DFT results

When Heusler FeCo2Ge (space group Fm-3m) is calculated with revTPSS, the net magnetic moment μ is 1.4 μB per atom. Measurements on FeCo2Ge (Fm-3m) find a saturation moment per atom of 1.39 μB (at 4.2 or 5 K).

When SmKS2 (space group R-3m) is calculated with r²SCAN+rVV10 (remark: 4f moments left out), the net magnetic moment μ is 0.0 μB per atom.

We ran r²SCAN+D4 on RhSbTe (space group P213) and found that its net magnetic moment μ is 0.0 μB per atom.

We ran DFT-HSE06 on Mg2Zn3SeS4 (space group I-4m2) and found that its net magnetic moment μ is 0.0 μB per atom.

We ran DFT-r2SCAN on Pb3La5C (space group P63/mcm) (remark: the magnetic order is undecided) and found that its net magnetic moment μ is 0.1 μB per atom.

We ran r²SCAN+rVV10 on In2Na2GeS6 (space group Cc) and found that its net magnetic moment μ is 0.0 μB per atom.

We ran r²SCAN+rVV10 on ZrYN2 (space group R-3m) and found that its net magnetic moment μ is 0.0 μB per atom.

We ran r²SCAN+U+rVV10 on CoSr4SbO8 (space group Cmmm) and found that its net magnetic moment μ is 0.0 μB per atom.

When Ru2La5 (space group C2/c) is calculated with DFT-r2SCAN, the net magnetic moment μ is 0.0 μB per atom.

We ran r²SCAN+rVV10 on Ca3Ga11 (space group Immm) and found that its net magnetic moment μ is 0.0 μB per atom.

We ran r²SCAN+rVV10 on Sn2LiTe3 (space group P-3m1) and found that its net magnetic moment μ is 0.0 μB per atom.

We ran HSE06+D3 on Cu2SiS3 (space group Cmc21) and found that its net magnetic moment μ is 0.0 μB per atom.

We ran r²SCAN+rVV10 on TeO2 (space group P212121) and found that its net magnetic moment μ is 0.0 μB per atom.

We ran r²SCAN+rVV10 on RuMo3Nb6 (space group P21/m) and found that its net magnetic moment μ is 0.0 μB per atom.

When 1T-NbTe2 is calculated with r²SCAN+rVV10 (remark: the magnetic order is undecided), the net magnetic moment μ is 0.0 μB per atom.

We ran DFT-r2SCAN on corundum-type Ti2O3 (space group R-3c) and found that its net magnetic moment μ is 0.0 μB per atom.

When chalcopyrite-type LiPN2 is calculated with DFT-HSE06, the net magnetic moment μ is 0.0 μB per atom.

When Cu8Rh (space group I4/mmm) is calculated with DFT-r2SCAN, the net magnetic moment μ is 0.0 μB per atom.

We ran DFT-r2SCAN on Co8Fe (space group I4/mmm) and found that its net magnetic moment μ is 1.9 μB per atom.

When MnMg3Te4 (space group P-3m1) is calculated with DFT-r2SCAN, the net magnetic moment μ is 0.0 μB per atom.

When Sc4As3S (space group Cmmm) is calculated with r²SCAN+rVV10, the net magnetic moment μ is 0.0 μB per atom.

We ran DFT-r2SCAN on Mg3Pt12Sb (space group P4/mmm) and found that its net magnetic moment μ is 0.0 μB per atom.

When Rh2YB2C (space group I4/mmm) is calculated with DFT-r2SCAN, the net magnetic moment μ is 0.0 μB per atom.

We ran DFT-r2SCAN on ordered Mg0.5Cd0.5Ag (space group Fm-3m) and found that its net magnetic moment μ is 0.0 μB per atom.

When Al3MoHf2 (space group Cmcm) is calculated with DFT-r2SCAN, the net magnetic moment μ is 0.0 μB per atom.

We ran r²SCAN+rVV10 on HgCrO4 (space group Cmcm) and found that its net magnetic moment μ is 0.0 μB per atom.

We ran DFT-r2SCAN on theta-Fe4Al13 (space group C2/m) (remark: the magnetic order is undecided) and found that its net magnetic moment μ is 0.0 μB per atom.

We ran r²SCAN+rVV10 on parkerite-type Bi2Rh3S2 and found that its net magnetic moment μ is 0.0 μB per atom.

When NdNaO2 (space group I41/amd) is calculated with DFT-r2SCAN (remark: 4f moments left out), the net magnetic moment μ is 0.0 μB per atom.

We ran r²SCAN+rVV10 on Bi2AsS2 (space group C2/m) and found that its net magnetic moment μ is 0.0 μB per atom.

We ran HSE06+D3 on ottemannite Sn2S3 (space group Pnma) and found that its net magnetic moment μ is 0.0 μB per atom.

When MgSr3Si8 (space group R32) is calculated with DFT-r2SCAN, the net magnetic moment μ is 0.0 μB per atom.